Computed values

r²SCAN+rVV10 gives the V_Ni^0 defect in ScRh2NiB [P4/mmm] (30-atom cell) a DOS near EF (about ±0.4 eV) of 0.206 states/eV per atom.
DFT (r2SCAN) predicts that the (100) facet of Rb2PBr5 [I4mm] (11.6 Å film) has a surface energy of 0.12 J m⁻².
DFT (PBEsol) predicts that CoAu2AgIn [P3m1] has a formation energy of 0.15 eV atom⁻¹.
HSE12s gives the Li_Ni defect in Ni2In3 [P-3m1] (1 in 12) a DOS near EF (about ±0.4 eV) of 0.259 states/eV per atom.
HISS gives Y4SnN2S [P-6m2] a DOS near EF (about ±0.4 eV) of 0.278 states/eV per atom.
EV93 predicts that the (11-20) surface of Zr4ZnGaC2 [P-6m2] (8.2 Å film) has a DOS near EF (about ±0.2 eV) of 0.652 states/eV per atom.
DFT (LDA) predicts that Ru2AgCu3 [Amm2] has a volume of 12.8 Å3/atom.
hybrid DFT (HSE06) predicts that the Se_S defect in Sc2InS4 [I4_1/amd] (1 in 16) has a DOS near EF (about ±0.4 eV) of 0.098 states/eV per atom.
HISS gives a film with its surfaces parallel to the (110) planes of EuIn4 (about 9 Å thick) a calculated band gap Eg of 0.00 eV.
DFT (r2SCAN) gives the Ni_Pd defect (next to 4 La and 8 Pd) in LaPd6Bi [P4/mmm] (1 in 24) a substitution energy of 1.23 eV.
DFT (LDA) gives the Nb_Zr defect in hexagonal ZrP (1 in 16) a DOS near EF (about ±0.4 eV) of 0.319 states/eV per atom.
rev-vdW-DF2 predicts that the (101) facet of MnFe2Al3 [P4/mmm] (10.8 Å film) has a DOS near EF (about ±0.2 eV) of 0.742 states/eV per atom, a degree of spin polarisation around EF of -6.09 % and a maximum site-projected spin moment of 2.474 μ_B.
PET-MAD-S 1.6 (machine-learned potential) gives the (001) facet of Rh2Pt5 [C2/m] (12.2 Å film) a surface energy of 2.18 J m⁻².
DFT (r2SCAN) gives the (010) facet of MgCd3HgTe5 [Cm] (4.6 Å film) a ⟨dNN⟩ of 2.752 angstrom, a separation of the film's two opposite outermost atomic planes of 2.956 angstrom and a minimum interatomic distance of 2.724 angstrom.
HSE06+D3(BJ) gives the Au_In defect in Bi2Te3-type In2Te3 (25% Au) a DOS near EF (about ±0.4 eV) of 0.320 states/eV per atom.
hybrid DFT (HSE06) gives the V_Al^0 defect (site 2 of 2) in CaMg2Al2N4 [Cm] (27-atom cell, from the pure elements) (remark: doubtful: it includes the strain energy of another functional's geometry) a formation enthalpy of 8.92 eV.
DFT (PBEsol) predicts that Ba2AgO4 [I4/mmm] has a C33 of 199.7 GPa, a C44 of 38.73 GPa, a Poisson's ratio νH in the Hill approximation of 0.292, a longitudinal acoustic velocity (polycrystalline average) of 5.021 km s⁻¹, a transverse acoustic velocity vT in polycrystalline form of 2.721 km s⁻¹ and a Debye characteristic temperature from elastic data of 360.7 K.
hybrid DFT (HSE06) predicts that the (010) facet of NbPtGe [Pnma] (5.9 Å film) has a DOS near EF (about ±0.2 eV) of 0.498 states/eV per atom.
DFT (PBEsol) gives P substituting for O in Li8IrO6 [R-3] (8.33% P) a cell length c of 15.49 angstrom, a doped-site bond distance d_avg, averaged over the 7 nearest neighbours of 2.433 angstrom and a ΔV_atom/V_atom of 7.975 %.
r²SCAN0 predicts that Al substituting for Ga (site 2 of 2) in ScGaN2 [Cm] (1 in 8) has a calculated largest gap near EF of 4.098 eV and a calculated E_LUMO − E_HOMO of 4.098 eV.
hybrid DFT (HSE06) predicts that Rb substituting for K (site 1 of 2) in KTe [P-62m] (1 in 18) has a substitution energy of 0.03 eV.
DFT (r2SCAN) gives chalcopyrite BeSiP2 a C44 of 92.52 GPa, a Poisson's ratio νH in the Hill approximation of 0.195, a longitudinal acoustic velocity (polycrystalline average) of 9.046 km s⁻¹, a transverse acoustic velocity vT in polycrystalline form of 5.569 km s⁻¹ and a Debye characteristic temperature from elastic data of 715.9 K.
HISS predicts that the (110) facet of Ir3PtGa4 [P4/mmm] (8.2 Å film) (remark: doubtful: it includes the strain energy of another functional's geometry) has a surface energy of 1.82 J m⁻².
HSE03 predicts that the (110) facet of Pd3Ni7 [C2/m] (10.4 Å film) (remark: doubtful: it includes the strain energy of another functional's geometry) has a surface energy of 1.46 J m⁻².